DFT results

crystal  symmetry  theory  onset of direct absorption at 1 per μm [eV]  calculated onset above band gap [eV]  onset of direct absorption at 10 per μm [eV]  direct absorption at 589 nm [per μm]  efficiency of an ideal solar cell 0.5 μm thick by direct absorption [%]
Tl₂AgF₈  C2/m  r2SCAN shifted to the HSE06 gap  2.85  0.29  2.94  0.00  5.3